DFT results

## Pt2In (space group P6_3/mmc, #194), under 5 GPa
r2SCAN results
ΔV/V0: -2.455 %

## NaAs3O4Br2 (space group Amm2, #38)
DD-RSH-CAM+SOC results
calculated Eg (direct): 2.873 eV

## ordered CuGa2S3I0.5Br0.5 (space group P1, #1), under 1.5 GPa
HSE06 results
cell length a: 6.519 Å
b: 7.378 Å
lattice constant c: 7.628 Å
density ρ: 4.398 g/cc
mean nearest-neighbour distance: 2.293 Å
shortest Ga–X distance (X in the first shell): 2.258 Å

## C3H9ISn (space group P2_1/m, #11), under 1.5 GPa
rVV10 results
softest optical mode frequency at q = 0 (negative if unstable): -118.8 cm-1

## ordered Zr0.5Ti0.5Se2 (space group P2/m, #10), uniaxial strain ∥ [010]: -3%
r2SCAN+D3(BJ) results
cell length a: 6.127 Å
b: 3.559 Å
lattice constant c: 6.397 Å
density ρ: 5.416 g/cc
mean nearest-neighbour distance: 2.580 Å
shortest Se–X distance (X in the first shell): 2.555 Å

## CS2 (carbon disulfide) (space group Cmce, #64), under 3 GPa
rVV10 results
directionally averaged hole effective mass (harmonic mean): 0.743 m_0

## Y2ScInO6 (space group R-3, #148)
SevenNet-l3i5+D3(BJ) (machine-learned potential) results
remark: without LO-TO splitting
highest optical phonon frequency at Γ: 625 cm-1

## ordered CdSe0.25Te0.25S0.5 (space group Amm2, #38)
HSE06@PBE results
calculated Eg: 1.1 eV

## C31H19N3 (space group Cc), -0.5% biaxial strain in the (001) plane
rVV10 results
cell length a: 16.48 Å
b: 13.97 Å
lattice constant c: 9.183 Å
density ρ: 1.367 g/cc
mean nearest-neighbour distance: 1.169 Å
shortest N–X distance (X in the first shell): 1.166 Å

## Nb2Fe3Co (space group R-3m, #166)
PBEsol results
atomic volume: 12 Å3/atom

## Ti3Pd5 (space group P4/mmm, #123), uniaxial strain ∥ [100]: +2.4%
AM05 results
density of electronic states g(E) within roughly 0.2 eV on either side of the Fermi level: 0.733 states/eV per atom

## ordered Mg0.8Zn0.2Te (space group R-3m, #166)
HSE06 results
calculated Eg (direct): 0.904 eV

## SrSnTi2O6 (space group R3, #146)
v2-sregTM results
directionally averaged hole effective mass (harmonic mean): 1.015 m_0

## PbHfS3 (space group R3m, #160)
sX-LDA results
calculated Eg: 1.0 eV

## Rb2CdGe (space group Cmcm, #63)
SevenNet-l3i5 (machine-learned potential) results
shear modulus (VRH average): 4.66 GPa
Young's modulus (Voigt–Reuss–Hill average): 12.48 GPa
νH: 0.339
speed of sound (longitudinal, polycrystalline): 2.259 km/s
vt (polycrystal): 1.114 km/s
Debye temperature ΘD from the average sound velocity: 109.5 K

## Hf2Zr2CN3 (space group R-3m)
r2SCAN results
density of electronic states g(E) within roughly 0.2 eV on either side of the Fermi level: 0.286 states/eV per atom